Calculations on an O atom (bonded to 2 In and 2 Zn; 2.05 Å from the defect) at interstitial H (charge -1; as a hydroxyl; nearest metals Zn at 2.3 Å, Zn at 2.4 Å, Zn at 2.7 Å, In at 2.7 Å and In at 3.0 Å) in amorphous oxide of In and Zn in the atomic ratio 2:1 with r2SCAN (remark: not checked against measurements; a learned potential made the glass; it may ionize in a larger cell; metals trap two of the electrons, and in HSE06 such forms are almost never as stable as charge +1; without the cell's charged background, about 0.2 eV higher per unit of positive charge; with the core hole its sign may differ) yield an initial-state O 1s core-level shift (CLS) from the mean O binding energy in the defect-free film of 0.06 eV and an initial-state oxygen 1s core-electron binding energy minus that of the same atom without the defect of 0.10 eV.
With r2SCAN, we obtain for an O atom (bonded to 3 Ga; 2.71 Å from the defect) at an O vacancy holding one H (charge +1; as H on metal; the missing O was bonded to 2 Ga and 1 Zn; nearest metals Ga at 2.1 Å, Zn at 2.4 Å, Ga at 2.5 Å, Ga at 2.6 Å and Zn at 3.2 Å) in amorphous oxide of Ga and Zn in the atomic ratio 2:1 (remark: not checked against measurements; a learned potential made the glass; without the cell's charged background, about 0.2 eV higher per unit of positive charge; with the core hole its sign may differ) an initial-state O 1s core-level shift (CLS) from the mean O binding energy in the defect-free film of -0.01 eV and an initial-state oxygen 1s core-electron binding energy minus that of the same atom without the defect of -0.09 eV.
With r2SCAN, we obtain for an O atom (bonded to 3 Ga; 2.81 Å from the defect) at an O vacancy (charge 0; the missing O was bonded to 2 Ga and 1 Zn; nearest metals Zn at 1.6 Å, Ga at 1.7 Å, Ga at 1.7 Å, Ga at 3.2 Å and Ga at 3.7 Å) in amorphous Ga-Zn oxide (Ga:Zn = 5:1) (remark: not checked against measurements; a learned potential made the glass; with the core hole its sign may differ) an initial-state O 1s core-level shift (CLS) from the mean O binding energy in the defect-free film of 0.71 eV and an initial-state oxygen 1s core-electron binding energy minus that of the same atom without the defect of 0.05 eV.
Calculations on an O atom (bonded to 1 Ga and 3 Zn; 3.71 Å from the defect) at an O vacancy with one H 2.3 Å away (charge -1; as H on metal; the missing O was bonded to 1 Ga and 3 Zn; the metals nearest to the vacant site are Zn at 1.3 Å, Ga at 1.5 Å, Zn at 2.0 Å, Zn at 2.4 Å and Zn at 3.5 Å) in amorphous oxide of Ga and Zn in the atomic ratio 1:5 with r2SCAN (remark: not checked against measurements; a learned potential made the glass; metals trap two of the electrons, and in HSE06 such forms are almost never as stable as charge +1; without the cell's charged background, about 0.2 eV higher per unit of positive charge; with the core hole its sign may differ) yield an initial-state O 1s core-level shift (CLS) from the mean O binding energy in the defect-free film of 0.10 eV and an initial-state oxygen 1s core-electron binding energy minus that of the same atom without the defect of 0.05 eV.